Computed values

HoOs2Sn2 (space group I4/mmm) by MACE-MPA-0 (machine-learned potential) -> lowest zone-center optical phonon frequency (negative if imaginary) 30.51 cm^-1
Al2BaO6Sn (space group Imm2) by SevenNet-0 (machine-learned potential) -> lowest zone-center optical phonon frequency (negative if imaginary) -109.1 cm^-1